Compound & Case & Functional & Remark & Charge-state transition level (+/-) under the CBM [eV] \\
\hline
chlorine incorporated in place of oxygen in a low-density amorphous InGaZnO4 network (mass density 5.53 g/cm³) & threefold O site in the pristine host, with Ga at 1.85 Å, Zn at 1.93 Å and In at 2.14 Å & HISS & a learned potential made the glass; not checked against measurements; one site in one model; the ion has left its site, so it's more like an interstitial near a neutral vacancy; includes a lasting rearrangement of the glass & 0.04 \\